Simulation summary

According to HSE06 with spin–orbit coupling, electrons in the conduction band of SnIrS (P21/c, #14) has a Seebeck coefficient at 600 K (doping 1e+18 per cm³) of -606 μV/K, a Seebeck coefficient at 600 K (doping 1e+19 per cm³) of -417 μV/K, a Seebeck coefficient at 600 K (doping 1e+20 per cm³) of -231 μV/K and a Seebeck coefficient at 600 K (doping 1e+21 per cm³) of -94 μV/K.

At the r2SCAN meta-GGA level, Ca(OH)2 (C2/c, #15) shows an isochoric specific heat at 298 K of 1.09 J/(g K).

According to r²SCAN+rVV10, ZnIn2SeS3 (P1, #1) (at T = 600 K) has a frequency below which heat is carried (50%) of 37 cm-1 and a frequency below which heat is carried (90%) of 66 cm-1.

At the HSE06 with spin–orbit coupling level, free holes in BaNpO4(OH)·H2O (P-1, #2) shows a Seebeck coefficient at 600 K (doping 1e+18 per cm³) of 730 μV/K, a Seebeck coefficient at 600 K (doping 1e+19 per cm³) of 532 μV/K, a Seebeck coefficient at 600 K (doping 1e+20 per cm³) of 334 μV/K and a Seebeck coefficient at 600 K (doping 1e+21 per cm³) of 139 μV/K.

According to r2SCAN meta-GGA, 2H delafossite AgInO2 has a percent change of axes for 1 percent of volume (a) of 0.43 and a percent change of axes for 1 percent of volume (c) of 0.15.

At the r2SCAN meta-GGA level, La3Zn3Ge2SbO14 (P321) shows a spontaneous polarisation of 0.0 μC/cm².

At the r2SCAN meta-GGA level, ZrPtGa (P-62c) shows a phonon-limited resistivity at 300 K of 180.0 μΩ cm.

At the HSE06 with spin–orbit coupling level, electrons in the conduction band of ZnSe shows a Seebeck coefficient at 900 K (doping 1e+18 per cm³) of -384 μV/K, a Seebeck coefficient at 900 K (doping 1e+19 per cm³) of -197 μV/K and a Seebeck coefficient at 900 K (doping 1e+20 per cm³) of -66 μV/K.

At the r2SCAN meta-GGA level, AuInS (P21/c, #14) (at T = 600 K) shows a lattice thermal conductivity within one 100 nm grain (a) of 3.0 W/(m K), a lattice thermal conductivity within one 100 nm grain (b) of 2.8 W/(m K) and a lattice thermal conductivity within one 100 nm grain (c) of 1.2 W/(m K).

At the r²SCAN+rVV10 level, ReO2Cl3 (Pnnm, #58) shows a mean phonon frequency (Re) of 163 cm-1, a mean phonon frequency (O) of 482 cm-1 and a mean phonon frequency (Cl) of 200 cm-1.

According to r²SCAN+U and HSE06, CuCoTeO6 (Pc) has an elastic constant (C46) of -0.9 GPa.

At the r²SCAN+rVV10 level, CdTe (at T = 300 K) shows a frequency below which heat is carried (50%) of 26 cm-1 and a frequency below which heat is carried (90%) of 56 cm-1.